Computed values

Crystal & System & Theory & Remark & Mean bond length ⟨r⟩ of the stretching bonds [Å] \\
\hline
hydroxylated (101) face of α-cristobalite SiO2 with 4.9 OH nm⁻² present as single silanols & band of the O-H stretch of weakly hydrogen-bonded OH bonded to Hf and Si (one mode per cell) at the reacting site after the step Ga-O-H* + HfCl4 → Ga-O-HfCl3* + HCl (earlier: GaMe3 binds at O-H and loses Me as CH4, then H2O replaces the grafted group's Me with OH, releasing CH4 (twice)), cell area 1.6 nm² & rev-vdW-DF2 & the product may have lower forms & 0.990 \\